Relaxed structures from a DFT study of these cases:
- tetrakis(dimethylamido)hafnium adsorbed on a full inhibitor layer of aniline (bound by aniline → C6H6N* + H*; 2.7 per nm²) on bare amorphous Al2O3
- the reaction [C6H5N]H* + Hf(NMe2)4 → [C6H5N]Hf(NMe2)3* + HNMe2 (Hf(NMe2)4 = tetrakis(dimethylamido)hafnium) at a full inhibitor layer of aniline (bound by aniline → C6H6N* + H*; 2.7 per nm²) on bare amorphous Al2O3
- the reaction Hf(NMe2)4 → Hf(NMe2)3* + NMe2* (Hf(NMe2)4 = tetrakis(dimethylamido)hafnium) at a full inhibitor layer of aniline (bound by aniline → C6H6N* + H*; 2.7 per nm²) on bare amorphous Al2O3
- tetrakis(dimethylamido)hafnium adsorbed on a full inhibitor layer of aniline (bound by aniline → C6H6N* + H*; 2.7 per nm²), less one molecule per cell, on bare amorphous Al2O3
- the reaction Hf(NMe2)4 → Hf(NMe2)3* + NMe2* (Hf(NMe2)4 = tetrakis(dimethylamido)hafnium) at a full inhibitor layer of aniline (bound by aniline → C6H6N* + H*; 2.7 per nm²), less one molecule per cell, on bare amorphous Al2O3
- the reaction [C6H5N]H* + Hf(NMe2)4 → [C6H5N]Hf(NMe2)3* + HNMe2 (Hf(NMe2)4 = tetrakis(dimethylamido)hafnium) at a full inhibitor layer of aniline (bound by aniline → C6H6N* + H*; 2.7 per nm²), less one molecule per cell, on bare amorphous Al2O3

They can include metastable forms and reference structures, such as a clean host or a free molecule. Learned potentials proposed many of the starting structures, and made any amorphous part.

A slab (Al36C26H51HfN7O57), relaxed in r2SCAN+rVV10 with the first 52 atoms held:
178
Lattice="10.3634 0 0 -0.0736 10.699 0 0 0 30" pbc="T T F"
H 0.559 4.656 6
H 9.607 0.713 6.199
H 5.632 10.403 6.731
O 0.467 5.129 6.829
O 9.748 10.666 6.761
H 9.216 6.821 7.071
O 5.081 10.394 7.52
H 5.85 3.325 7.611
H 1.074 0.032 7.696
O 8.667 6.339 7.703
O 9.895 2.857 7.856
O 7.309 9.059 7.923
O 7.394 1.112 8.008
O 5.21 2.731 8.013
O 2.407 3.369 8.13
Al 9.449 4.684 8.081
Al 1.776 5.05 8.104
O 2.843 6.349 8.106
Al 8.641 10.293 8.097
O 1.708 0.529 8.281
Al 1.059 2.227 8.485
Al 5.694 1.061 8.626
O 7.882 4.029 8.639
O 9.609 8.793 8.656
Al 8.473 2.212 8.85
Al 5.698 9.097 8.78
Al 8.071 7.672 8.858
O 3.776 9.044 9.201
Al 3.864 3.176 9.336
O 0.419 4.942 9.326
O 9.387 0.712 9.424
Al 3.141 7.388 9.432
O 4.031 1.361 9.509
O 6.329 7.542 9.528
Al 2.936 10.63 9.5
O 5.972 10.427 9.972
Al 6.879 4.149 10.114
O 0.801 2.328 10.245
O 5.134 4.168 10.174
Al 10.305 8.272 10.16
O 1.593 7.613 10.329
O 9.011 7.104 10.36
O 7.605 2.534 10.503
O 2.728 4.054 10.619
Al 0.226 0.58 10.739
O 4.096 6.629 10.674
Al 0.954 4.024 10.781
O 1.936 10.629 10.955
O 7.274 5.504 11.122
Al 5.875 6.843 11.183
O 9.971 9.604 11.252
Al 4.009 4.947 11.604
Al 5.836 10.149 11.663
Al 8.939 6.035 11.778
O 10.203 4.681 11.954
Al 8.046 1.733 12.059
Al 1.791 7.199 12.06
O 9.78 1.339 12.199
O 6.262 8.413 12.158
O 7.092 0.378 12.446
O 0.057 7.365 12.522
O 2.448 5.661 12.627
O 5.208 5.941 12.641
O 4.322 10.518 12.574
O 4.572 3.452 12.671
Al 2.455 10.37 12.688
Al 9.965 9.058 12.918
O 2.601 8.479 12.954
O 2.2 1.443 13.337
O 7.592 2.755 13.534
O 8.604 5.645 13.552
O 0.806 10.156 13.6
Al 0.373 1.257 13.737
Al 3.443 2.581 13.759
Al 5.914 3.254 13.842
Al 10.077 4.639 13.751
Al 6.941 8.564 13.788
O 8.596 9.071 14.008
Al 4.911 0.046 14.296
O 10.258 2.987 14.257
Al 5.21 6.113 14.337
Al 2.448 5.391 14.373
O 4.936 1.812 14.513
Al 2.868 8.359 14.705
O 3.013 3.875 14.768
O 0.764 5.621 14.831
O 6.579 7.145 14.781
O 6.328 9.926 14.751
O 9.415 0.833 14.949
O 6.131 4.695 14.897
O 3.598 6.706 14.94
Al 8.65 2.482 15.046
Al 7.748 5.74 15.091
O 3.55 9.877 15.062
H 0.776 8.999 15.304
Al 8.021 10.42 15.353
H 6.45 1.55 15.553
O 1.257 8.2 15.598
O 8.552 4.202 15.797
N 7.302 1.523 16.111
O 8.943 6.795 16.131
Al 0.384 6.693 16.218
H 8.581 7.739 16.384
H 9.181 4.29 16.533
N 8.051 9.218 16.829
H 4.763 8.421 16.948
H 7.067 8.972 16.934
H 5.158 0.269 17.06
H 3.611 2.219 17.115
H 3.455 4.616 17.224
C 6.796 1.62 17.441
C 2.662 2.662 17.384
H 0.215 9.764 17.438
H 1.623 0.792 17.505
C 2.568 4.043 17.463
H 3.532 6.447 17.526
C 1.549 1.869 17.591
H 5.96 6.431 17.572
H 3.133 8.716 17.601
C 1.353 4.696 17.712
N 1.253 6.112 17.694
C 5.651 0.898 17.797
C 4.125 8.325 17.837
C 0.343 2.474 17.933
C 0.25 3.861 18.006
H 8.213 3.062 18.142
C 8.551 9.523 18.109
H 9.854 1.851 18.176
N 4.014 6.933 18.281
C 9.91 9.796 18.293
C 7.375 2.439 18.409
H 9.708 4.345 18.369
C 5.331 6.313 18.468
H 4.547 8.942 18.628
H 5.213 5.252 18.689
H 9.306 6.756 19.025
C 5.129 0.976 19.08
H 6.661 9.328 19.104
C 7.713 9.552 19.229
H 4.22 0.434 19.318
H 5.857 6.782 19.301
C 0.034 10.143 19.548
C 6.877 2.484 19.704
Hf 2.034 6.387 19.737
H 1.09 10.353 19.67
H 8.584 5.485 20.041
C 9.239 6.378 20.046
C 5.752 1.748 20.052
H 1.566 3.409 20.25
H 3.225 2.803 20.278
H 7.367 3.114 20.438
H 4.657 8.059 20.455
C 8.197 9.919 20.472
N 0.183 6.069 20.574
C 9.541 10.233 20.638
C 2.53 3.51 20.749
N 3.019 4.871 20.676
H 8.724 7.139 20.651
N 2.587 8.02 20.893
H 3.995 9.607 21.006
H 5.355 1.79 21.058
C 3.928 8.513 21.125
H 5.018 4.367 21.15
H 7.516 9.969 21.314
H 4.581 6.055 21.447
C 4.207 5.032 21.486
H 9.919 10.528 21.608
H 2.397 3.199 21.798
H 0.698 8.27 21.788
H 9.827 4.614 21.932
C 0.057 5.543 21.92
C 1.733 8.568 21.933
H 1.773 9.669 21.943
H 4.259 8.295 22.154
H 1.037 5.327 22.347
H 4.01 4.791 22.543
H 9.91 6.257 22.585
H 2.059 8.234 22.932

A slab (Al36C24H44HfN6O57), relaxed in r2SCAN+rVV10 with the first 52 atoms held:
168
Lattice="10.3634 0 0 -0.0736 10.699 0 0 0 30" pbc="T T F"
H 0.559 4.656 6
H 9.607 0.713 6.199
H 5.632 10.403 6.731
O 0.467 5.129 6.829
O 9.748 10.666 6.761
H 9.216 6.821 7.071
O 5.081 10.394 7.52
H 5.85 3.325 7.611
H 1.074 0.032 7.696
O 8.667 6.339 7.703
O 9.895 2.857 7.856
O 7.309 9.059 7.923
O 7.394 1.112 8.008
O 5.21 2.731 8.013
O 2.407 3.369 8.13
Al 9.449 4.684 8.081
Al 1.776 5.05 8.104
O 2.843 6.349 8.106
Al 8.641 10.293 8.097
O 1.708 0.529 8.281
Al 1.059 2.227 8.485
Al 5.694 1.061 8.626
O 7.882 4.029 8.639
O 9.609 8.793 8.656
Al 8.473 2.212 8.85
Al 5.698 9.097 8.78
Al 8.071 7.672 8.858
O 3.776 9.044 9.201
Al 3.864 3.176 9.336
O 0.419 4.942 9.326
O 9.387 0.712 9.424
Al 3.141 7.388 9.432
O 4.031 1.361 9.509
O 6.329 7.542 9.528
Al 2.936 10.63 9.5
O 5.972 10.427 9.972
Al 6.879 4.149 10.114
O 0.801 2.328 10.245
O 5.134 4.168 10.174
Al 10.305 8.272 10.16
O 1.593 7.613 10.329
O 9.011 7.104 10.36
O 7.605 2.534 10.503
O 2.728 4.054 10.619
Al 0.226 0.58 10.739
O 4.096 6.629 10.674
Al 0.954 4.024 10.781
O 1.936 10.629 10.955
O 7.274 5.504 11.122
Al 5.875 6.843 11.183
O 9.971 9.604 11.252
Al 4.009 4.947 11.604
Al 5.836 10.154 11.667
Al 8.937 6.033 11.775
O 10.206 4.69 11.948
Al 8.045 1.73 12.051
Al 1.801 7.194 12.063
O 9.779 1.342 12.195
O 6.257 8.418 12.161
O 7.109 0.368 12.44
O 0.063 7.363 12.522
O 2.452 5.652 12.646
O 5.215 5.938 12.632
O 4.335 10.54 12.59
O 4.534 3.472 12.72
Al 2.469 10.372 12.684
O 2.622 8.486 12.932
Al 9.968 9.054 12.911
O 2.202 1.436 13.342
O 7.574 2.757 13.52
O 8.608 5.636 13.553
O 0.808 10.155 13.59
Al 0.381 1.263 13.725
Al 10.099 4.658 13.744
Al 3.422 2.581 13.815
Al 6.943 8.582 13.789
Al 5.899 3.25 13.861
O 8.604 9.079 14.004
O 10.247 3.001 14.236
Al 4.923 0.057 14.324
Al 5.213 6.127 14.326
Al 2.452 5.371 14.402
O 4.931 1.822 14.552
Al 2.89 8.35 14.687
O 2.905 3.826 14.84
O 0.762 5.639 14.836
O 6.58 7.154 14.763
O 6.35 9.948 14.761
O 9.445 0.849 14.948
O 6.12 4.704 14.896
O 3.603 6.697 14.922
Al 8.646 2.489 15.002
Al 7.735 5.745 15.08
H 0.815 9.061 15.115
O 3.578 9.854 15.07
Al 8.039 10.437 15.34
O 1.232 8.245 15.471
H 6.388 1.606 15.838
O 8.534 4.201 15.806
N 7.357 1.523 16.134
Al 0.349 6.787 16.136
O 8.912 6.82 16.111
H 8.549 7.759 16.363
H 8.955 4.277 16.671
N 8.114 9.278 16.841
H 7.142 9.075 17.067
H 0.301 10.036 17.073
H 3.801 5.704 17.417
C 7.35 1.676 17.542
H 3.352 8.383 17.454
C 3.166 4.853 17.646
N 1.239 6.368 17.647
H 9.422 2.198 17.665
H 4.788 3.463 17.696
H 5.309 1.072 17.761
C 3.718 3.593 17.804
C 1.782 5.063 17.759
C 8.8 9.538 18.039
C 10.15 9.912 18.02
H 3.285 10.056 17.996
C 2.9 2.505 18.078
C 0.98 3.959 18.083
H 3.318 1.514 18.202
C 8.498 2.084 18.221
C 1.532 2.695 18.228
C 6.193 1.427 18.281
H 10.289 4.133 18.281
C 3.634 9.048 18.274
H 4.737 9.092 18.306
H 0.902 1.854 18.49
C 0.451 10.206 19.205
H 1.488 10.511 19.165
H 7.108 9.166 19.31
C 8.158 9.443 19.279
H 9.198 6.193 19.395
N 3.081 8.576 19.521
C 8.475 2.3 19.591
Hf 1.836 6.956 19.561
C 6.165 1.656 19.65
H 4.912 4.964 19.993
H 9.381 2.613 20.098
H 4.879 6.736 20.122
H 5.244 1.49 20.199
C 7.301 2.106 20.312
C 10.161 10.134 20.428
C 9.294 6.329 20.475
C 8.827 9.746 20.453
C 4.536 5.811 20.593
C 3.521 9.366 20.642
H 3.199 10.419 20.564
N 3.094 5.799 20.706
H 4.62 9.376 20.725
H 2.994 3.684 20.849
N 0.242 6.843 20.815
H 8.496 7.013 20.793
H 9.105 5.358 20.962
H 0.322 10.371 21.346
H 7.281 2.286 21.379
H 1.561 4.555 21.424
C 2.651 4.59 21.373
H 8.293 9.691 21.395
H 5.015 5.737 21.582
H 3.122 8.966 21.578
C 0.343 7.128 22.228
H 3.04 4.539 22.402
H 1.356 7.446 22.49
H 10.009 7.922 22.533
H 0.112 6.238 22.835

A slab (Al36C20H44HfN6O57), relaxed in r2SCAN+rVV10 with the first 52 atoms held:
164
Lattice="10.3634 0 0 -0.0736 10.699 0 0 0 30" pbc="T T F"
H 0.559 4.656 6
H 9.607 0.713 6.199
H 5.632 10.403 6.731
O 0.467 5.129 6.829
O 9.748 10.666 6.761
H 9.216 6.821 7.071
O 5.081 10.394 7.52
H 5.85 3.325 7.611
H 1.074 0.032 7.696
O 8.667 6.339 7.703
O 9.895 2.857 7.856
O 7.309 9.059 7.923
O 7.394 1.112 8.008
O 5.21 2.731 8.013
O 2.407 3.369 8.13
Al 9.449 4.684 8.081
Al 1.776 5.05 8.104
O 2.843 6.349 8.106
Al 8.641 10.293 8.097
O 1.708 0.529 8.281
Al 1.059 2.227 8.485
Al 5.694 1.061 8.626
O 7.882 4.029 8.639
O 9.609 8.793 8.656
Al 8.473 2.212 8.85
Al 5.698 9.097 8.78
Al 8.071 7.672 8.858
O 3.776 9.044 9.201
Al 3.864 3.176 9.336
O 0.419 4.942 9.326
O 9.387 0.712 9.424
Al 3.141 7.388 9.432
O 4.031 1.361 9.509
O 6.329 7.542 9.528
Al 2.936 10.63 9.5
O 5.972 10.427 9.972
Al 6.879 4.149 10.114
O 0.801 2.328 10.245
O 5.134 4.168 10.174
Al 10.305 8.272 10.16
O 1.593 7.613 10.329
O 9.011 7.104 10.36
O 7.605 2.534 10.503
O 2.728 4.054 10.619
Al 0.226 0.58 10.739
O 4.096 6.629 10.674
Al 0.954 4.024 10.781
O 1.936 10.629 10.955
O 7.274 5.504 11.122
Al 5.875 6.843 11.183
O 9.971 9.604 11.252
Al 4.009 4.947 11.604
Al 8.891 5.982 11.728
Al 5.877 10.137 11.676
O 10.123 4.628 11.918
Al 8.059 1.702 12.038
Al 1.936 7.245 12.066
O 9.795 1.371 12.178
O 6.294 8.41 12.176
O 7.243 0.262 12.403
O 2.473 5.66 12.63
O 5.228 5.925 12.61
O 4.413 10.607 12.618
O 4.513 3.475 12.741
O 0.205 7.398 12.681
Al 2.532 10.437 12.679
O 2.716 8.571 12.889
Al 10.067 9.139 12.909
O 2.228 1.511 13.355
O 7.561 2.745 13.502
O 8.628 5.74 13.532
O 0.87 10.254 13.506
Al 0.386 1.246 13.714
Al 9.992 4.518 13.708
Al 7.038 8.588 13.805
Al 3.418 2.642 13.896
Al 5.884 3.25 13.857
O 8.793 8.645 14.001
O 10.239 2.907 14.274
Al 5.138 6.167 14.304
Al 4.959 0.064 14.378
Al 2.362 5.447 14.42
O 4.951 1.847 14.607
O 0.627 5.565 14.666
O 6.519 7.175 14.732
Al 10.145 7.18 14.663
Al 2.742 8.407 14.714
O 6.477 10.003 14.777
O 9.311 0.759 14.869
O 2.903 3.917 14.907
O 6.086 4.719 14.855
O 3.558 6.731 14.891
Al 8.616 2.446 14.988
Al 7.63 5.734 15.053
O 3.618 9.845 15.093
O 1.136 8.08 15.233
O 8.537 4.202 15.667
Al 7.941 10.571 15.666
O 8.875 6.771 15.945
H 6.442 1.82 16.286
N 7.441 1.634 16.352
H 9.175 4.411 16.365
H 8.562 7.617 16.364
H 0.419 9.595 16.747
H 3.143 3.001 17.005
N 8.157 9.324 17.013
H 1.96 4.91 17.15
H 9.99 1.765 17.202
H 6.407 6.108 17.199
H 4.643 7.716 17.192
H 0.947 6.358 17.34
H 3.934 1.475 17.414
H 7.242 9.091 17.396
C 7.886 1.981 17.671
H 0.282 4.735 17.658
C 3.22 2.234 17.78
C 1.178 5.373 17.768
C 0.081 9.633 17.777
H 2.246 1.721 17.856
C 9.255 2.035 17.957
C 9.084 9.47 18.066
C 4.398 7.443 18.231
C 6.173 5.857 18.252
H 6.467 4.82 18.42
H 3.323 7.592 18.368
H 5.905 2.303 18.457
N 4.776 6.072 18.529
H 2.049 9.92 18.557
C 6.971 2.294 18.671
C 1 9.799 18.805
H 6.827 6.502 18.864
H 4.922 8.161 18.886
N 3.644 2.791 19.051
C 9.694 2.39 19.226
N 1.59 5.467 19.151
H 0.396 2.429 19.426
C 8.678 9.458 19.405
Hf 3.473 4.803 19.487
H 0.282 7.058 19.605
H 7.624 9.342 19.64
H 4.545 0.99 19.713
C 7.417 2.646 19.939
C 3.805 1.741 20.037
H 10.014 5.447 19.991
C 0.563 6.064 19.977
C 0.59 9.801 20.135
H 2.863 1.198 20.213
C 8.777 2.696 20.224
C 9.604 9.625 20.425
H 6.687 2.896 20.702
H 1.31 9.927 20.934
H 4.146 2.148 20.992
H 0.915 6.179 21.005
H 9.12 2.973 21.213
N 3.869 4.988 21.456
H 5.59 6.172 21.458
H 9.265 9.623 21.455
H 2.153 3.809 21.769
C 4.915 5.686 22.165
C 2.939 4.317 22.342
H 5.509 4.998 22.786
H 4.51 6.458 22.835
H 3.436 3.554 22.96
H 2.441 5.023 23.022

A slab (Al36C20H44HfN6O57), relaxed in r2SCAN+rVV10 with the first 52 atoms held:
164
Lattice="10.3634 0 0 -0.0736 10.699 0 0 0 30" pbc="T T F"
H 0.559 4.656 6
H 9.607 0.713 6.199
H 5.632 10.403 6.731
O 0.467 5.129 6.829
O 9.748 10.666 6.761
H 9.216 6.821 7.071
O 5.081 10.394 7.52
H 5.85 3.325 7.611
H 1.074 0.032 7.696
O 8.667 6.339 7.703
O 9.895 2.857 7.856
O 7.309 9.059 7.923
O 7.394 1.112 8.008
O 5.21 2.731 8.013
O 2.407 3.369 8.13
Al 9.449 4.684 8.081
Al 1.776 5.05 8.104
O 2.843 6.349 8.106
Al 8.641 10.293 8.097
O 1.708 0.529 8.281
Al 1.059 2.227 8.485
Al 5.694 1.061 8.626
O 7.882 4.029 8.639
O 9.609 8.793 8.656
Al 8.473 2.212 8.85
Al 5.698 9.097 8.78
Al 8.071 7.672 8.858
O 3.776 9.044 9.201
Al 3.864 3.176 9.336
O 0.419 4.942 9.326
O 9.387 0.712 9.424
Al 3.141 7.388 9.432
O 4.031 1.361 9.509
O 6.329 7.542 9.528
Al 2.936 10.63 9.5
O 5.972 10.427 9.972
Al 6.879 4.149 10.114
O 0.801 2.328 10.245
O 5.134 4.168 10.174
Al 10.305 8.272 10.16
O 1.593 7.613 10.329
O 9.011 7.104 10.36
O 7.605 2.534 10.503
O 2.728 4.054 10.619
Al 0.226 0.58 10.739
O 4.096 6.629 10.674
Al 0.954 4.024 10.781
O 1.936 10.629 10.955
O 7.274 5.504 11.122
Al 5.875 6.843 11.183
O 9.971 9.604 11.252
Al 4.009 4.947 11.604
Al 8.892 5.983 11.728
Al 5.875 10.135 11.676
O 10.122 4.625 11.919
Al 8.056 1.701 12.038
Al 1.935 7.243 12.065
O 9.791 1.37 12.177
O 6.294 8.41 12.18
O 7.236 0.264 12.409
O 2.47 5.658 12.627
O 5.229 5.924 12.611
O 4.411 10.603 12.616
O 4.515 3.475 12.734
O 0.203 7.394 12.677
Al 2.529 10.435 12.679
O 2.713 8.571 12.886
Al 10.067 9.136 12.908
O 2.224 1.508 13.349
O 7.559 2.746 13.503
O 8.631 5.741 13.534
O 0.865 10.253 13.509
Al 0.381 1.244 13.712
Al 9.992 4.516 13.709
Al 7.039 8.589 13.81
Al 3.416 2.64 13.884
Al 5.882 3.251 13.852
O 8.794 8.638 14.001
O 10.237 2.905 14.276
Al 5.136 6.164 14.306
Al 4.959 0.063 14.374
Al 2.36 5.443 14.418
O 4.952 1.845 14.592
O 0.626 5.561 14.67
O 6.518 7.174 14.736
Al 10.144 7.176 14.661
Al 2.744 8.404 14.709
O 6.476 10.004 14.787
O 9.3 0.76 14.867
O 2.902 3.913 14.895
O 6.085 4.717 14.86
O 3.555 6.729 14.881
Al 8.612 2.448 14.989
Al 7.63 5.736 15.051
O 3.619 9.842 15.091
O 1.137 8.076 15.226
O 8.537 4.205 15.664
Al 7.936 10.577 15.678
O 8.878 6.769 15.947
H 6.452 1.826 16.339
N 7.452 1.642 16.38
H 9.168 4.41 16.368
H 8.57 7.613 16.372
H 0.422 9.624 16.658
H 4.247 2.977 16.797
H 4.857 7.829 16.955
N 8.178 9.337 17.027
H 10.025 1.874 17.126
H 2.802 2.025 17.145
H 1.961 4.89 17.244
H 6.62 6.12 17.313
H 1.074 6.427 17.398
H 7.278 9.106 17.443
C 3.795 2.31 17.53
H 4.384 1.375 17.572
C 7.936 2.015 17.681
C 0.122 9.696 17.698
C 9.311 2.132 17.907
H 0.303 4.891 17.855
C 1.254 5.452 17.872
C 4.42 7.561 17.928
H 3.336 7.677 17.853
C 9.139 9.527 18.043
C 6.195 6.015 18.33
N 4.766 6.213 18.324
H 2.113 10.031 18.386
H 5.987 2.264 18.57
C 7.058 2.312 18.722
H 6.468 5.013 18.68
H 4.787 8.31 18.656
C 1.076 9.909 18.682
N 3.716 2.957 18.814
H 6.73 6.749 18.957
C 9.791 2.545 19.142
N 1.757 5.595 19.227
H 0.495 2.648 19.288
Hf 3.642 4.904 19.44
C 8.783 9.556 19.396
H 2.291 1.547 19.508
H 0.525 7.241 19.698
H 7.74 9.437 19.676
C 3.194 2.074 19.84
C 7.547 2.714 19.959
C 0.716 9.956 20.025
H 3.927 1.307 20.144
C 0.801 6.254 20.088
C 8.912 2.838 20.177
H 10.237 5.666 20.178
C 9.745 9.775 20.373
H 2.924 2.633 20.749
H 6.842 2.948 20.75
H 1.465 10.121 20.792
H 4.029 7.184 20.962
H 9.291 3.162 21.139
H 1.216 6.387 21.09
N 4.233 5.124 21.376
H 9.445 9.809 21.415
C 4.351 6.518 21.772
H 5.387 6.786 22.027
H 4.612 3.195 22.107
C 4.668 4.237 22.427
H 3.723 6.745 22.646
H 5.709 4.44 22.722
H 4.052 4.344 23.332

A slab (Al36C20H44HfN6O57), relaxed in r2SCAN+rVV10 with the first 52 atoms held:
164
Lattice="10.3634 0 0 -0.0736 10.699 0 0 0 30" pbc="T T F"
H 0.559 4.656 6
H 9.607 0.713 6.199
H 5.632 10.403 6.731
O 0.467 5.129 6.829
O 9.748 10.666 6.761
H 9.216 6.821 7.071
O 5.081 10.394 7.52
H 5.85 3.325 7.611
H 1.074 0.032 7.696
O 8.667 6.339 7.703
O 9.895 2.857 7.856
O 7.309 9.059 7.923
O 7.394 1.112 8.008
O 5.21 2.731 8.013
O 2.407 3.369 8.13
Al 9.449 4.684 8.081
Al 1.776 5.05 8.104
O 2.843 6.349 8.106
Al 8.641 10.293 8.097
O 1.708 0.529 8.281
Al 1.059 2.227 8.485
Al 5.694 1.061 8.626
O 7.882 4.029 8.639
O 9.609 8.793 8.656
Al 8.473 2.212 8.85
Al 5.698 9.097 8.78
Al 8.071 7.672 8.858
O 3.776 9.044 9.201
Al 3.864 3.176 9.336
O 0.419 4.942 9.326
O 9.387 0.712 9.424
Al 3.141 7.388 9.432
O 4.031 1.361 9.509
O 6.329 7.542 9.528
Al 2.936 10.63 9.5
O 5.972 10.427 9.972
Al 6.879 4.149 10.114
O 0.801 2.328 10.245
O 5.134 4.168 10.174
Al 10.305 8.272 10.16
O 1.593 7.613 10.329
O 9.011 7.104 10.36
O 7.605 2.534 10.503
O 2.728 4.054 10.619
Al 0.226 0.58 10.739
O 4.096 6.629 10.674
Al 0.954 4.024 10.781
O 1.936 10.629 10.955
O 7.274 5.504 11.122
Al 5.875 6.843 11.183
O 9.971 9.604 11.252
Al 4.009 4.947 11.604
Al 8.889 5.98 11.726
Al 5.876 10.137 11.676
O 10.123 4.628 11.918
Al 8.058 1.702 12.038
Al 1.937 7.246 12.068
O 9.794 1.372 12.178
O 6.295 8.411 12.175
O 7.245 0.259 12.402
O 2.474 5.661 12.631
O 5.229 5.925 12.61
O 4.414 10.61 12.617
O 4.511 3.476 12.742
O 0.207 7.401 12.683
Al 2.532 10.439 12.68
O 2.718 8.572 12.89
Al 10.068 9.141 12.909
O 2.228 1.513 13.355
O 7.557 2.744 13.502
O 8.628 5.739 13.53
O 0.869 10.257 13.507
Al 0.386 1.248 13.715
Al 9.995 4.521 13.708
Al 7.04 8.592 13.804
Al 3.417 2.644 13.898
Al 5.882 3.253 13.858
O 8.795 8.647 14.003
O 10.238 2.91 14.274
Al 5.138 6.171 14.304
Al 4.959 0.067 14.377
Al 2.362 5.449 14.422
O 4.95 1.85 14.608
O 0.628 5.569 14.666
O 6.52 7.178 14.729
Al 10.146 7.185 14.666
Al 2.742 8.41 14.716
O 6.477 10.007 14.775
O 9.311 0.761 14.868
O 2.9 3.918 14.909
O 6.085 4.722 14.857
O 3.558 6.734 14.894
Al 8.615 2.449 14.987
Al 7.631 5.736 15.05
O 3.619 9.848 15.094
O 1.136 8.084 15.234
O 8.534 4.204 15.668
Al 7.94 10.573 15.666
O 8.872 6.772 15.946
H 6.444 1.823 16.29
N 7.444 1.636 16.353
H 9.173 4.412 16.365
H 8.559 7.617 16.368
H 0.415 9.58 16.754
H 3.18 3.031 17.048
N 8.152 9.324 17.013
H 1.954 4.902 17.143
H 9.997 1.776 17.187
H 6.279 6.106 17.179
H 0.959 6.367 17.327
H 4.499 7.71 17.285
H 3.994 1.515 17.449
H 7.236 9.092 17.392
H 0.262 4.753 17.615
C 7.896 1.985 17.67
C 1.168 5.374 17.749
C 3.259 2.255 17.814
C 0.074 9.636 17.783
H 2.294 1.724 17.867
C 9.266 2.045 17.947
C 9.076 9.479 18.068
C 6.12 5.851 18.245
C 4.36 7.452 18.348
H 6.411 4.808 18.388
H 5.92 2.299 18.47
N 4.747 6.078 18.618
H 3.307 7.618 18.595
H 2.039 9.932 18.564
C 6.986 2.297 18.675
H 6.82 6.483 18.819
C 0.989 9.814 18.811
H 4.961 8.166 18.937
N 3.653 2.803 19.099
N 1.55 5.448 19.141
C 9.713 2.408 19.21
H 0.417 2.455 19.402
C 8.664 9.484 19.406
Hf 3.431 4.805 19.547
H 0.267 7.068 19.567
H 7.609 9.37 19.639
H 4.579 1.019 19.77
C 7.441 2.654 19.939
H 9.956 5.47 19.937
C 0.518 6.067 19.945
C 3.81 1.747 20.079
C 0.573 9.841 20.139
H 2.876 1.18 20.221
C 8.802 2.711 20.215
C 9.586 9.667 20.427
H 6.715 2.899 20.708
H 1.29 9.98 20.939
H 4.112 2.153 21.048
H 0.849 6.171 20.981
H 9.15 2.994 21.201
N 3.722 5.005 21.532
H 9.243 9.682 21.455
H 2.058 3.724 21.7
H 5.358 6.295 21.674
C 2.764 4.275 22.338
C 4.664 5.758 22.325
H 3.252 3.538 22.994
H 2.168 4.946 22.975
H 5.253 5.103 22.985
H 4.157 6.494 22.967
